HSE run on Mg2Ge2NSb3 (C2, #5) finished: ΔHf = -0.13 eV atom⁻¹
MACE-MPA-0 (machine-learned potential) run on YPd2Mg3 (P6/mmm) finished: ΔHf = -0.53 eV atom⁻¹
G0W0+BSE run on AlBN2 (P-6m2, #187) finished: binding energy of the lowest Q = 0 exciton = 0.452 eV, lowest bright exciton energy = 4.251 eV, BSE refractive index at 589 nm = 2.062
GW (G0W0 from HSE06) run on BiPbRb (P6_3mc, #186), biaxial ε∥ = +2%, (11-20) plane finished: calculated direct gap Eg,dir = 0.623 eV
PET-OMat-S (machine-learned potential) run on Cr2Ti2N3 (I4/mmm, #139) finished: elastic stiffness coefficient c44 = 96.38 GPa, Poisson's ratio (Hill) = 0.175, longitudinal sound speed in the polycrystalline material = 7.409 km s⁻¹, isotropic aggregate VS = 4.651 km s⁻¹, Debye temperature from elastic constants = 707.3 K
SevenNet-0 (machine-learned potential) run on TiTaMn4 (P-3m1) finished: V/N = 13.0 Å³/atom
GGA-PBEsol run on Hg2SiTe4 (I-42m, #121) finished: bulk modulus = 26 GPa
HSE run on In2CdCu2Se5 (Cm, #8) finished: calculated direct gap Eg,dir = 0.625 eV, hole effective mass (harmonic mean over directions) = 0.273 m0
HSE run on La2Cr2CSi2 (I4/mmm) finished: V/N = 18.6 Å³/atom
HSE run on Zn3PbSSe3 (P3m1, #156), constrained to the PbCd3SSe3 lattice finished: me* = 0.26 m0
r²SCAN run on Hg2Cd2MgTe5 (C2/m, #12), 8 GPa finished: unit-cell edge length a = 13.72 Å, b-axis lattice constant = 4.100 Å, length of lattice vector c = 10.11 Å, density ρ = 8.569 g/cm³, mean nearest-neighbour distance = 2.881 Å, shortest Cd nearest-neighbour distance = 2.910 Å
r²SCAN run on inverse perovskite AlTi3N, biaxial ε∥ = +1.5%, (111) plane finished: strain energy per atom = 3.619 meV/atom, average in-plane stress (tensile positive) = 2.865 GPa